First-principles data

3C-carborundum, substitutional Rh impurity at the Si site (Rh(Si)), net spin 0 μB at charge +1 and 1 μB at charge 0 | DD-r²SCAN (remark: such values missed their lab check) | emission width at 0 K (hole capture at charge 0) 0.36 eV
zinc-blende gallium monophosphide, native P interstitial (P(i)), net spin 0 μB at charge +1 and 1 μB at charge 0, in a metastable form at charge 0 | HSE06 hybrid DFT (remark: such values missed their lab check) | emission width at 0 K (hole capture at charge 0) 0.21 eV
monoclinic zirconium(IV) oxide [P2_1/c], substitutional Ir impurity at the Zr site (Ir(Zr)), net spin 4 μB at charge +3 and 3 μB at charge +2 | HISS (remark: the spin is unsure; such values missed their lab check) | emission width at 0 K (electron capture at charge +3) 0.58 eV
monoclinic HfO2 [P21/c], Si on Hf's site next to W on Hf's site, net spin 1 μB at charge +1 and 2 μB at charge 0, in a metastable form at charge +1 | HISS (remark: the host also self-traps holes; such values missed their lab check) | emission width at 0 K (hole capture at charge 0) 0.54 eV